Simulation summary

BaWC2 in P1 / r2SCAN+rVV10 (remark: the magnetic order is undecided) / maximum magnetic moment on an individual atom 0.10 μ_B / magnetization 0.02 T / magnitude of the spin polarisation of the Fermi-level density of states 2 %
rhombohedral MgCrN₂ in R3̄m / r2SCAN / maximum magnetic moment on an individual atom 1.89 μ_B / magnetization 0.63 T / magnitude of the spin polarisation of the Fermi-level density of states 100 % / energy by which FM order is favored over the best competing order 10 meV per magnetic atom
rhombohedral MnCr₂VTe₆ in R3̄ / r2SCAN / maximum magnetic moment on an individual atom 4.15 μ_B / magnetization 0.54 T / magnitude of the spin polarisation of the Fermi-level density of states 84 % / energy by which FM order is favored over the best competing order 38 meV per magnetic atom
monoclinic Li₂CoSn₅ in C2 / r2SCAN (remark: the magnetic order is undecided) / maximum magnetic moment on an individual atom 1.30 μ_B / magnetization 0.00 T / magnitude of the spin polarisation of the Fermi-level density of states 0.00 % / energy by which FM order is favored over the best competing order -4 meV per magnetic atom
rhombohedral CoGeS₄ in R3̄m / r2SCAN+rVV10 (remark: the magnetic order is undecided) / maximum magnetic moment on an individual atom 0.18 μ_B / magnetization 0.03 T / magnitude of the spin polarisation of the Fermi-level density of states 10 % / energy by which FM order is favored over the best competing order 1 meV per magnetic atom
triclinic La₂FeS₄ in P1̄ / r2SCAN+rVV10 / maximum magnetic moment on an individual atom 3.28 μ_B / magnetization 0.00 T / energy by which FM order is favored over the best competing order -169 meV per magnetic atom
CuMgCrTe3 in P21/m / r2SCAN+rVV10 (remark: the magnetic order is undecided) / maximum magnetic moment on an individual atom 3.26 μ_B / magnetization 0.24 T / magnitude of the spin polarisation of the Fermi-level density of states 80 % / energy by which FM order is favored over the best competing order 0.0 meV per magnetic atom
monoclinic Ru₂SiO₇ in C2/c / r2SCAN+rVV10 / maximum magnetic moment on an individual atom 1.06 μ_B / magnetization 0.00 T / energy by which FM order is favored over the best competing order -183 meV per magnetic atom
Ca2MnAsO6 in Cc / r2SCAN / maximum magnetic moment on an individual atom 3.20 μ_B / magnetization 0.00 T / energy by which FM order is favored over the best competing order -18 meV per magnetic atom
monoclinic Ca₂Mn₂C₃ in C2/m / r2SCAN / maximum magnetic moment on an individual atom 1.01 μ_B / magnetization 0.00 T / magnitude of the spin polarisation of the Fermi-level density of states 0.00 % / energy by which FM order is favored over the best competing order -12 meV per magnetic atom
cubic Cu₃OsO₆ in Ia3̄ / r2SCAN+U / maximum magnetic moment on an individual atom 0.76 μ_B / magnetization 0.11 T / magnitude of the spin polarisation of the Fermi-level density of states 100 %
trigonal DyYbHf in P312 / r2SCAN (remark: 4f moments left out; the magnetic order is undecided) / maximum magnetic moment on an individual atom 0.18 μ_B / magnetization 0.00 T / magnitude of the spin polarisation of the Fermi-level density of states 0.00 % / energy by which FM order is favored over the best competing order -2 meV per magnetic atom
tetragonal Fe₂Co₄AlSi in P4/mmm / r2SCAN / maximum magnetic moment on an individual atom 3.03 μ_B / magnetization 1.44 T / magnitude of the spin polarisation of the Fermi-level density of states 100 % / energy by which FM order is favored over the best competing order 311 meV per magnetic atom [experiment: Co2FeAl0.5Si0.5 (alloy, Heusler, Fm-3m): saturation moment per atom 1.38 μB (epitaxial film, low temperature, SQUID magnetometry)]
NiCoSnO5 in Cc / r2SCAN+U+rVV10 / maximum magnetic moment on an individual atom 1.60 μ_B / magnetization 0.42 T / energy by which FM order is favored over the best competing order 9 meV per magnetic atom
Ni2CrS4 in Imma / r2SCAN / maximum magnetic moment on an individual atom 2.56 μ_B / magnetization 0.22 T / magnitude of the spin polarisation of the Fermi-level density of states 69 %
monoclinic Cu₂CoSe₃ in Cc / r2SCAN+rVV10 / maximum magnetic moment on an individual atom 2.03 μ_B / magnetization 0.00 T / magnitude of the spin polarisation of the Fermi-level density of states 0.00 % / energy by which FM order is favored over the best competing order -17 meV per magnetic atom